Simulation summary

Crystal & Space group & System & Method & Remark & Result \\
\hline
Ca2LaSbO6 & #14 & - & r2SCAN meta-GGA & - & formation energy from the elements -2.86 eV per atom \\
Zn5SeTe4 & #82 & - & r2SCAN meta-GGA & - & formation energy from the elements -0.61 eV per atom \\
Fr2AgInCl6 & #225 & neutral vacancy on the Cl sublattice, 40-site supercell & HSE06 hybrid DFT & - & calculated largest energy gap near the Fermi level 1.318 eV; calculated energy gap between occupied and unoccupied states 0.192 eV; largest on-site spin moment 0.356 Bohr magnetons \\
BaCo2N2 & I4/mcm & (101) surface, 5.0 Å film & r2SCAN meta-GGA & - & surface formation energy 1.07 J m-2 \\
Ga2Al2NP3 & P3m1 & (11-20) surface, 5.5 Å film & SCAN+rVV10 & doubtful: it includes the strain energy of another functional's geometry & surface formation energy 0.85 J m-2 \\
Ti2ZnN & #194 & Mo at the Zn position, 1/8 substitution & EV93 & - & near-Fermi-level density of states (DOS, window half-width ≈ 0.4 eV) 0.624 states/eV per atom \\
thortveitite (Sc2Si2O7) & - & Br at the O position (site 3 of 3), 1/21 substitution & HSE06 hybrid DFT & - & ΔE_sub 7.02 eV \\
MnS2 & P-3m1 & sheet, 2 layers & r2SCAN+rVV10 & - & electron affinity χ 5.53 eV \\
MoAs2(010) surface & #12 & 9.8 Å slab & rev-vdW-DF2 & doubtful: it includes the strain energy of another functional's geometry & surface formation energy 1.63 J m-2 \\
Y5Cu4Ga & #123 & - & PET-MAD-S 1.6 (machine-learned potential) & - & volume per atom 21.2 Å3/atom \\
BaSc2S3(11-20) surface & #164 & 9.5 Å slab & r2SCAN meta-GGA & - & surface formation energy 0.82 J m-2 \\
FeNi5(010) surface & #65 & 15.6 Å slab & HSE06 hybrid DFT & doubtful: it includes the strain energy of another functional's geometry & surface formation energy 2.00 J m-2 \\
TaV3N3 & #12 & - & BEEF-vdW & doubtful: it includes the strain energy of another functional's geometry & excess enthalpy over a mechanical mixture of I4/mmm V4N3 and I4/mmm Ta4N3 19.67 meV atom⁻¹ \\
Ta6PdPt & #200 & - & mBEEF & - & calculated band gap 0.00 eV \\
PdAu2Sn2 & C2/c & (001) surface, 6.6 Å film & HISS & - & vacuum work function 4.35 eV \\
RbK2P(110) surface & #225 & 14.0 Å slab & r2SCAN meta-GGA & - & calculated band gap 0.60 eV \\
Ti4Mo3(110) surface & #12 & 8.0 Å slab & MS-PBEl & - & vacuum work function 3.33 eV \\
InGaS3 & #169 & Zn at the Ga position, 1/6 substitution & r2SCAN+rVV10+SOC & - & ΔE_sub 1.60 eV \\
Ta3Se4 & #176 & - & r2SCAN meta-GGA & - & lattice constant a 10.12 Å; c-axis length 3.440 Å; D_calc 9.349 g/cc; average nearest-neighbour interatomic distance 2.608 Å; minimum distance between any two atoms 2.588 Å \\
TiMo2Mn & #216 & - & DFT-LDA & - & near-Fermi-level density of states (DOS, window half-width ≈ 0.4 eV) 0.722 states/eV per atom \\
SnSi7C2 & #8 & neutral vacancy on the Si sublattice (site 2 of 7), 30-atom supercell, referenced to the pure elements & PET-OMAD-S (machine-learned potential) & - & E_f 2.08 eV \\
Ru3Co3Ni2Al4(100) surface & #10 & 6.1 Å slab & DFT (PBEsol) & - & surface formation energy 2.38 J m-2 \\
Ca5Mg4Y(110) surface & #123 & 10.9 Å slab & DFT-LDA & doubtful & near-Fermi-level density of states (DOS, window half-width ≈ 0.2 eV) 1.123 states/eV per atom \\
MgCd2Cl6 & - & 2D sheet & DFT (PBEsol) & - & calculated largest energy gap near the Fermi level 4.182 eV; calculated energy gap between occupied and unoccupied states 4.182 eV \\
MnC4N6 & P42/mnm & O substituting for N (next to 1 C), 1 in 24 & HSE06 hybrid DFT & not the ground state & lattice constant a 7.079 Å; c-axis length 7.502 Å; average distance from the impurity site to its closest neighbour 1.205 Å; atomic volume change ΔΩ/Ω0 -1.297 % \\
Rb2NiCl5 & I4mm & - & HSE06 hybrid DFT & - & magnetization M 0.12 μ_B/atom \\
La2CoMnO6(11-20) surface & #148 & 5.5 Å slab & DFT (PBEsol) & - & magnetization M 0.62 μ_B/atom \\
SrLaCoH6 & #216 & neutral vacancy on the La sublattice, 36-atom supercell, referenced to the pure elements & HSE06 hybrid DFT & doubtful: it includes the strain energy of another functional's geometry & E_f 2.92 eV \\
Sn4Ge4SeTe7 & #1 & neutral antisite Te on the Ge sublattice (site 2 of 4), 32-atom supercell, referenced to the pure elements & WC & doubtful: it includes the strain energy of another functional's geometry & E_f 0.84 eV \\
Sc6O4N & #5 & - & r2SCAN meta-GGA & - & bulk modulus B 166 GPa \\
Rb5RhSeO2 & #123 & neutral vacancy on the Se sublattice, 36-site supercell & r2SCAN meta-GGA & - & mean outward relaxation of the nearest neighbours around the defect 0.125 Å; largest displacement of a host atom 0.152 Å \\
Hf2CuGe2(010) surface & #12 & 5.7 Å slab & SevenNet-0 (machine-learned potential) & - & surface formation energy 1.62 J m-2 \\